DFT results

Calculations on the reaction O-H* + O-NbF4* → (O)2NbF3* + HF (later ligand exchange; following O-H* + NbF5 → O-NbF4* + HF; the grafted Nb is bonded to one O and one OH of the surface) on amorphous SiO2 with 4.1 OH per nm² (1.45 nm² cell) with transition-state theory on ωB97M-V//r2SCAN+rVV10 (remark: r2SCAN+rVV10 missed its lab check on barriers; a lower path may exist; one patch of a glass that a learned potential made; the products lie above the transition state; the saddle may be that of another motion) yield a log10(k/s⁻¹) at 100 °C of -1.5, a log10(k/s⁻¹) at 200 °C of 1.7, a log10(k/s⁻¹) at 300 °C of 3.8 and a log10(k/s⁻¹) at 400 °C of 5.3.

Calculations on the etch step (*N)2(*NH)SiF + HF(g) + NH3(g) → (*N)2SiF2···*NH2 + NH3(g) (HF adding across the Si-N back bond (to *NH), with NH3 as the proton's relay) on β-Si₃N₄(0001) with surface densities of 6.0 OH/nm² and 6.0 NH/nm² (in-plane supercell area: 1.50 nm2) with transition-state theory on r2SCAN+rVV10 (remark: this method missed its lab check on barriers; a lower path may exist; the surface is metastable, as it has a lower form) yield a base-10 logarithm of the forward rate constant in s⁻¹ at 25 °C, with the adsorbed state as the initial state of -14.6, a base-10 logarithm of the forward rate constant in s⁻¹ at 250 °C, with the adsorbed state as the initial state of -3.0 and a base-10 logarithm of the forward rate constant in s⁻¹ at 600 °C, with the adsorbed state as the initial state of 3.3.